DFT (LDA) predicts that monoclinic Te6As3P5 [Pm, #6] (remark: doubtful: it includes the strain energy of another functional's geometry) has an energy of mixing ΔE_mix (reference states: Te3As4 and Te3P4, both in space group R-3m) of 12.78 meV per atom.